Ca$_{3}$BAsO$_{3}$ (P6$_{3}$/mmc) was studied in SOGGA, where its mean electronic dielectric constant ε$_{∞}$ equals 5.369, its isotropically averaged refractive index n(λ → ∞) equals 2.317 and its birefringence (n$_{e}$ − n$_{o}$) equals -0.156.
Within GGA-PBEsol, ZnIn2TiO6 (R3) is found to have a mean electronic dielectric constant ε$_{∞}$ of 5.418, an isotropically averaged refractive index n(λ → ∞) of 2.328 and a birefringence (n$_{e}$ − n$_{o}$) of -0.131.
Ba$_{2}$Bi$_{2}$O$_{2}$Se$_{3}$ (C2/m) was studied in GGA-PBEsol, where its mean electronic dielectric constant ε$_{∞}$ equals 9.371 and its isotropically averaged refractive index n(λ → ∞) equals 3.061.
Within GGA-PBEsol, KNaTeBr$_{6}$ (P312) (+1% uniaxial strain along [11-20], other dimensions held) is found to have a mean electronic dielectric constant ε$_{∞}$ of 3.508 and an isotropically averaged refractive index n(λ → ∞) of 1.873.
Within GGA-PBEsol, ordered Cs$_{0.2}$Rb$_{0.8}$Cl (Immm) is found to have a mean electronic dielectric constant ε$_{∞}$ of 2.416 and an isotropically averaged refractive index n(λ → ∞) of 1.554.
Within GGA-PBEsol, Ba$_{2}$SrLa$_{3}$N$_{3}$O$_{3}$ (Cm) (remark: doubtful: it relaxed to a cell whose proportions differ from the given one's by over 8%) is found to have a mean electronic dielectric constant ε$_{∞}$ of 6.570 and an isotropically averaged refractive index n(λ → ∞) of 2.563.
LaSe2 (Immm) was studied in r²SCAN, where its mean electronic dielectric constant ε$_{∞}$ equals 6.541 and its isotropically averaged refractive index n(λ → ∞) equals 2.558.
spinel CdAl$_{2}$O$_{4}$ (Fd$\bar{3}$m) was studied in r2SCAN+D3(BJ), where its mean electronic dielectric constant ε$_{∞}$ equals 3.431, its isotropically averaged refractive index n(λ → ∞) equals 1.852 and its birefringence (n$_{e}$ − n$_{o}$) equals 0.000.